C1 Te2 (P4₂/mnm) by HSE06+D3 → density ρ 3.666 g/cm³, mean nearest-neighbour distance 1.896 Å, a 7.080 Å, c lattice constant 4.830 Å, d_avg (Te site to first-shell neighbours) 1.896 Å
Cu3 Fe3 Mn2 Pt4 (P2/m) by DFT (PBEsol) → density ρ 13.39 g/cm³, mean nearest-neighbour distance 2.576 Å, a 5.267 Å, length of lattice vector b 3.723 Å, c lattice constant 8.208 Å, β (conventional cell) 105.8 deg